First-principles data

* hydroxylated α-cristobalite SiO$_2$(101) with 4.9 single silanols per nm², reaction O-V(NEtMe)3* → O-VH(NEtMe)2* + MeN=CHMe (β-hydride elimination; following O-H* + V(NEtMe)4 → O-V(NEtMe)3* + HNEtMe; the grafted V is bonded to one O of the surface), in-plane supercell area 1.63 nm²: ωB97M-V//r2SCAN+rVV10 with a CCSD(T) cluster correction (remark: not checked against measurements) activation barrier 1.94 eV, reverse barrier (from the adsorbed products) 0.44 eV, overall barrier (largest rise from any state to a later one, desorption included) 2.31 eV
* Ge(110), with one H on each top Ge atom, etch step (*Ge)(*GeH)2GeCl + HCl(g) → (*GeH)2GeCl2 + *GeH (HCl breaking the Ge-Ge back bond), 1.36 nm² cell: HSE06-D3(BJ)//r2SCAN+rVV10 with a ωB97M-V cluster correction (remark: r2SCAN+rVV10 missed its lab check on barriers) activation barrier (from the adsorbed state) 2.16 eV, transition-state energy (relative to the separated reactants) 1.97 eV, reverse barrier 2.04 eV